crystal	system	theory	remark	result
bare W(110) slab	reaction [C4H10N]* + MoCl5 → Cl* + [C4H10N]MoCl4 at a full inhibitor layer of butylamine (bound by BuNH2 → C4H10N* + ½ H2; 6.1 per nm²), 1.48 nm² cell, gas at 10 Pa	transition-state theory on rev-vdW-DF2//r2SCAN+rVV10	not checked against measurements; each molecule is taken to wait as the bound ion; from a constrained structure, not a true saddle; other bonds change too; the top may be a constrained point on the way into the layer; with estimated vibrations	log10 k_r (reverse reaction, k_r in s⁻¹) at 400 °C 5.3
bare Mo(110)	reaction Mo(cht)(CO)3 → Mo(cht)(CO)2* + CO* (Mo(cht)(CO)3 = tricarbonyl(cycloheptatriene)molybdenum) at a full inhibitor layer of 3-hexyne (bound by hexyne → C6H9* + ½ H2; 3.3 per nm²), less one molecule per cell,, 1.54 nm² cell, gas at 10 Pa	transition-state theory on r2SCAN+rVV10	not checked against measurements; a spectator ligand has slipped on or left its metal; from a constrained structure, not a true saddle; with estimated vibrations	log10 k_r (reverse reaction, k_r in s⁻¹) at 250 °C 6.7; log10 of the reaction probability per surface collision at 250 °C 0.0
pristine (100) surface of TiN	reaction MoO2Br2 → MoO2Br* + Br* at a full inhibitor layer of acetylacetone (enol) (bound by Hacac → C5H7O2* + ½ H2; 3.4 per nm²), less one molecule per cell,, 1.78 nm² cell, gas at 10 Pa	transition-state theory on r2SCAN+rVV10	not checked against measurements; from a constrained structure, not a true saddle; the top may be a constrained point on the way into the layer; with estimated vibrations	log10 k_r (reverse reaction, k_r in s⁻¹) at 400 °C -13.0; log10 of the reaction probability per surface collision at 400 °C 0.0
bare Ru(0001) slab	reaction HfCp(NMe2)3 → C11H22HfN3* + H* (by C-H scission; HfCp(NMe2)3 = (cyclopentadienyl)tris(dimethylamido)hafnium) at a full inhibitor layer of pivalic acid (bound by tBuCOOH → C5H9O2* + ½ H2; 3.8 per nm²), 1.57 nm² cell, gas at 10 Pa	transition-state theory on r2SCAN+rVV10	not checked against measurements; a product has no bond to the surface, and might desorb; with estimated vibrations	log10 k_r (reverse reaction, k_r in s⁻¹) at 250 °C 0.8